{"compound": "monoclinic rubidium molybdate(001) surface", "method": "r2SCAN+rVV10", "surface energy γ [J/m2]": 0.28}
{"compound": "Zn₁₂Ge₅O₂₀(CO₄)", "space_group": "P1, #1", "system": "(100) surface plane", "method": "r²SCAN", "surface energy γ [J/m2]": 1.05}
{"compound": "TbIrGa₃(110) surface", "space_group": "Pm-3m, #221", "method": "r²SCAN", "surface energy γ [J/m2]": 1.24}
{"compound": "La₃Si₂O₇Cl₃(010) surface", "space_group": "P2₁, #4", "method": "r²SCAN", "surface energy γ [J/m2]": 0.53}